First-principles data

PBEsol predicts that zinc metastannate (C2/m) has a formation energy of -1.60 eV per atom.
MACE-MPA-0 (machine-learned potential) predicts that sodium indate (R-3m) has a formation energy of -1.54 eV per atom.